(0001)-oriented hcp In surface (space group P63/mmc, no. 194), 10.5 Å film
functional: DFT-r2SCAN
mean nearest-neighbor separation: 3.241 Å
extent of the slab's atomic coordinates along the surface normal: 7.830 Å
minimum nearest-neighbour distance: 3.189 Å

Ga3AsSb2 (space group P3m1, no. 156), neutral Ga-on-As antisite (GaAs), 24-atom cell
functional: DFT-PBEsol
average nearest-neighbor outward relaxation at the defect site: -0.049 Å
largest displacement of a host atom: 0.076 Å

TiPdSi2 (space group Pmc21, no. 26)
functional: PET-OMAD-S (machine-learned potential)
frequency of the lowest Γ-point optical mode (negative values denote imaginary frequencies): 92.09 cm-1

(010)-oriented NbMo5 surface (space group Cmmm, no. 65), 6.7 Å film
functional: DFT (LDA)
mean nearest-neighbor separation: 2.665 Å
extent of the slab's atomic coordinates along the surface normal: 4.380 Å
minimum nearest-neighbour distance: 2.638 Å